First-principles data

r²SCAN predicts that IrSi in Pnma (structure type MnP, b < a < c, shear plane (101), shear direction [010], all other σ$_{ij}$ = 0) (remark: past the first instability in r2SCAN) has a stiffness of the softest long-wavelength acoustic mode at a shear strain of 17.5% of -3.0 GPa.